r2SCAN meta-GGA predicts that Cs2NbSeCl5 (space group I4mm) has a hole effective mass (harmonic mean over directions) of 1.578 m_e.
MGGAC predicts that InAl₂P₂As (space group P6₃mc, hexagonal) has a hole effective mass (harmonic mean over directions) of 0.381 m_e.
HSE06 hybrid DFT gives Cu₂AgTaSSe₃ (space group Cm, monoclinic) a hole effective mass (harmonic mean over directions) of 0.663 m_e.
HSEsol predicts that ordered CuZn₀.₅Cd₀.₅GaS₃ (space group P1, triclinic) has a hole effective mass (harmonic mean over directions) of 0.478 m_e, a GH of 33.03 GPa, a modulus of elasticity (Hill average) of 87.19 GPa, a maximum zone-centre vibrational frequency of the computational cell of 387.8 1/cm, a formation energy referenced to the Cm phases of CuCdGaS₃ and CuZnGaS₃ of -1.797 meV/atom and a ν_VRH of 0.320.
HSE12 gives AgZnGaTe₃ (space group Cm, monoclinic) (remark: doubtful) a hole effective mass (harmonic mean over directions) of 0.260 m_e.
DFT-LDA predicts that RbSnCl₂I (space group P1̄, triclinic) (remark: doubtful) has a hole effective mass (harmonic mean over directions) of 0.451 m_e.
r2SCAN meta-GGA predicts that ordered AgInTe₀.₅Se₁.₅ (space group C2, monoclinic) has a hole effective mass (harmonic mean over directions) of 0.151 m_e, a GH of 13.80 GPa, a modulus of elasticity (Hill average) of 37.80 GPa, a formation energy referenced to the I4̄2d phases of AgInTe₂ and AgInSe₂ of 6.760 meV/atom, a ν_VRH of 0.369 and a longitudinal sound speed in the polycrystalline material of 3.415 km/s.
DFT (PBEsol) gives Cs₃Rb₂CuBi₂ (space group R3̄m, rhombohedral) a hole effective mass (harmonic mean over directions) of 0.958 m_e, a GH of 6.04 GPa, a modulus of elasticity (Hill average) of 15.77 GPa, an elastic stiffness c11 of 26.22 GPa, an elastic stiffness c12 of 10.13 GPa and an elastic stiffness c13 of 3.46 GPa.
LMBJ gives CaGa₂As₂O₇ (space group R32, rhombohedral) (remark: doubtful) a hole effective mass (harmonic mean over directions) of 3.930 m_e.
optPBE-vdW gives KNaLiLaI₆ (space group R3, rhombohedral) (remark: doubtful) a hole effective mass (harmonic mean over directions) of 2.090 m_e.
r2SCAN meta-GGA gives ordered KYSiSe₀.₅S₃.₅ (space group P1, triclinic) (remark: doubtful) a hole effective mass (harmonic mean over directions) of 1.063 m_e.
rev-vdW-DF2 predicts that SbAs₃Se₈ (space group Cm, monoclinic) has a hole effective mass (harmonic mean over directions) of 0.208 m_e and a formation energy referenced to the C2/m phases of AsSe₂ and SbSe₂ of 7.389 meV/atom.
DFT (PBEsol) gives Rb2LiRhBr6 (space group P-3m1) (remark: doubtful) a hole effective mass (harmonic mean over directions) of 2.363 m_e.
WC predicts that Mg₂PbS₃ (space group P3̄m1, trigonal) has a hole effective mass (harmonic mean over directions) of 0.409 m_e.
BEEF-vdW predicts that YGaI₂Cl₂ (space group P1̄, triclinic) (remark: doubtful) has a hole effective mass (harmonic mean over directions) of 0.925 m_e.
HSE06 hybrid DFT predicts that BeZnTeS (space group Cm, monoclinic) (remark: doubtful) has a hole effective mass (harmonic mean over directions) of 0.334 m_e.